Calculated properties

1. a 2-atom Ni cluster on monolayer MoTe2, unreacted with the surface: r2SCAN+rVV10 (remark: this method missed its lab check; an atom lies within the surface; rests on an intact structure that is metastable against reacting with the surface; the flat form isn't level) heaped or upright form energy, taken relative to the flat-lying form -0.14 eV
2. a 2-atom Re cluster on monolayer MoSe2, unreacted with the surface: HSE06+D3(BJ)//r2SCAN+rVV10 (remark: the same calculation in r2SCAN+rVV10 missed its lab check; rests on an intact structure that is metastable against reacting with the surface; the flat form isn't level) heaped or upright form energy, taken relative to the flat-lying form -0.66 eV